Simulation summary

Compound  Case  Method  Remark  Result
hydroxylated α-cristobalite SiO2(101) with 4.9 single silanols per nm²  etch step (*NH)3SiF + HCl(g) → (*NH)2SiClF + *NH2 (HCl breaking the Si-N back bond; NH in place of three of the site's O neighbours), 1.63 nm² cell  r2SCAN+rVV10  this method missed its lab check on barriers; a higher saddle may lie on the way; the saddle covers only a later part of the step  activation barrier (from the adsorbed state) 0.69 eV; transition-state energy (relative to the separated reactants) 0.19 eV; overall barrier (largest rise from any state to a later one) 0.69 eV
silicon (111) surface with one Si–H bond per top-layer atom  reaction Si-H* + AlMe2(OiPr) → Si-AlMe(OiPr)* + CH4 (ligand exchange on a hydrogen-ended surface), 1.15 nm² cell  HSE06-D3(BJ)//r2SCAN+rVV10 with a CCSD(T) cluster correction  not checked against measurements  activation barrier (from the adsorbed state) 1.45 eV; transition-state energy (relative to the separated reactants) 0.88 eV; reverse barrier (from the adsorbed products) 1.81 eV; overall barrier (largest rise from any state to a later one, desorption included) 1.45 eV